First-principles data

Calculations on a sheet of InGaS2 [R3m] (1 layer) with PBE+D3(BJ) yield an energy of cleavage of 0.30 J/m^2.
With PBE+D3(BJ), we obtain for a nanosheet of HfPtSe4 [C2/m] (N = 2 layers) an energy of cleavage of 0.43 J/m^2.
Calculations on a nanosheet of ordered InTe0.5Se0.5 [R3m] (N = 2 layers) with r2SCAN+D4 yield an energy of cleavage of 0.21 J/m^2.
With PBEsol+D3(BJ), we obtain for a nanosheet of BiSbSeTe2 [R3m] (1-layer-thick film) an energy of cleavage of 0.77 J/m^2.
With rev-vdW-DF2, we obtain for a nanosheet of CdCoCl4 [C2/m] (1-layer-thick film) an energy of cleavage of 0.21 J/m^2.
With PBE+D3(BJ), we obtain for a nanosheet of ordered HfTe1.5S1.5 [Pm] (N = 3 layers) (remark: doubtful) an energy of cleavage of 0.46 J/m^2.
Calculations on a nanosheet of SnSb2Te4 [R-3m] (1-layer-thick film) with rev-vdW-DF2 yield an energy of cleavage of 0.36 J/m^2.
With PBE+D3(BJ), we obtain for a sheet of YCI [C2/m] (1 layer) an energy of cleavage of 0.28 J/m^2.